MS-PBEl predicts that a neutral Pt-on-Rh antisite in RhPt5In2 (Pbam) (32-atom cell) has a density of states N(E) averaged over approximately E$_F$ ± 0.4 eV of 0.704 states/eV per atom.
hybrid DFT (HSE06) predicts that Ag substituting for Au in SrAuP (P-6m2) (25% Ag) has a density of states N(E) averaged over approximately E$_F$ ± 0.4 eV of 0.145 states/eV per atom.
r2SCAN+D4 predicts that MgSr$_3$C$_8$ (No. 8) has a CBM effective mass of 0.60 m_e.
DFT (r2SCAN) predicts that In$_2$Pt$_9$Mo (No. 123) has an a of 3.982 Å and a unit cell dimension c of 12.01 Å.
DFT (r2SCAN) predicts that a neutral Ge-on-Li antisite defect (GeLi) in CoZrLiGe (No. 216) (32-atom simulation cell) has an average outward displacement of the defect's nearest neighbors of 0.064 Å and a greatest distance moved by any host atom of 0.104 Å.
SevenNet-0+D3(BJ) (machine-learned potential) gives Te substituting for Ge in cubic antiperovskite Ca3GeO (Pm-3m) (1 in 8) a ΔE$_{sub}$ of -1.60 eV.
rev-vdW-DF2 gives ordered W$_{0.75}$Mo$_{0.25}$S$_2$ (No. 6) (remark: doubtful) a CBM effective mass of 0.60 m_e.
PET-OMat-S (machine-learned potential) predicts that S substituting for Sb (next to 4 Ga and 2 Sb) in In2Ga3Sb5 (F222) (1 in 15) has a ΔE$_{sub}$ of -0.26 eV.